First-principles data

Formula	Space group	Method	Result
Ga4BN2P3	#160	PBEsol	average DOS within approximately ±0.2 eV of the Fermi level 0.083 states/eV per atom
ZnNiO2	#47	rigid-ion Morse (force field)	compression modulus 192 GPa